Calculations on the etch step CH3Cl(g) → CH3 (on 1 O) + Cl (on 1 Al), with the surface's O-Al and O-Al formed (CH3Cl breaking its C-Cl bond) on α-Al<sub>2</sub>O<sub>3</sub> (0001), clean surface (surface unit cell of 1.37 nm²) with r2SCAN+rVV10 yield an interatomic Cl-C distance in the activated complex (bond cleaved by the reaction) of 2.37 Å and a lower bound on ν‡, the imaginary frequency at the saddle point of 480 cm⁻¹.